CaF<sub>2</sub> (Fm-3m, no. 225), slip by 1/2[1-10] on the (111) plane, narrowly spaced planes, interplanar spacing 0.79 Å by LDA on r2SCAN geometries (remark: not checked against measurements; the crystal is soft or unstable, so it depends on the cell's height) -> unstable stacking fault energy γ<sub>usf</sub> with relaxation only normal to the slip plane 2583 mJ/m²
GaAs (F-43m), slip by 1/6[11-2] on (111), in the glide set, with 2×10²⁰ free holes per cm³ by HSE06 on r2SCAN geometries (remark: not checked against measurements) -> unstable stacking fault energy γ<sub>usf</sub> with relaxation only normal to the slip plane 1259 mJ/m², generalized stacking fault energy (GSFE) at the end of the slip path, relaxed only normal to the fault plane 43.6 mJ/m²
BP (F-43m), slip by 1/2[1-10] on (110) by r2SCAN meta-GGA (remark: not checked against measurements) -> unstable stacking fault energy γ<sub>usf</sub> with relaxation only normal to the slip plane 4947 mJ/m², position of the unstable stacking fault as a fraction of the slip vector (normal relaxation only) 0.5, maximum restoring stress, relaxation along the plane normal only 50.61 GPa
Os (P6<sub>3</sub>/mmc, no. 194), slip by 1/3[-12-10] on the (10-10) plane, compressed by 3% perpendicular to the plane, with the work term for that constant stress included by r2SCAN meta-GGA (remark: not checked against measurements) -> unstable stacking fault energy γ<sub>usf</sub> with relaxation only normal to the slip plane 2127 mJ/m², position of the unstable stacking fault as a fraction of the slip vector (normal relaxation only) 0.45, maximum restoring stress, relaxation along the plane normal only 30.54 GPa